DFT results

According to transition-state theory on r²SCAN+rVV10, (cyclopentadienyl)tris(dimethylamido)hafnium adsorbed on a full inhibitor layer of aniline (bound by aniline → C6H6N* + ½ H2; 5.4 per nm²), less one molecule per cell, on Cu(111) (clean surface) (supercell area 1.48 nm², p_gas = 10 Pa) (remark: not checked against measurements; with estimated vibrations) has a log10 of the equilibrium fractional coverage of the molecular (non-dissociated) precursor state at 250 °C, ignoring its reactions of -10.3.

According to transition-state theory on HSE06-D3(BJ)//r²SCAN+rVV10, bis(ethylcyclopentadienyl)ruthenium adsorbed on a full inhibitor layer of butanoic acid (bound by nPrCOOH + OH* → C4H7O2* + H2O; 3.4 per nm²) on amorphous SiO₂ surface bearing 4.1 OH groups per nm² (supercell area 1.45 nm², p_gas = 10 Pa) (remark: not checked against measurements; one patch of a glass that a learned potential made; the slab has a lower form; with estimated vibrations) has a log10 of the equilibrium fractional coverage of the molecular (non-dissociated) precursor state at 250 °C, ignoring its reactions of -6.5.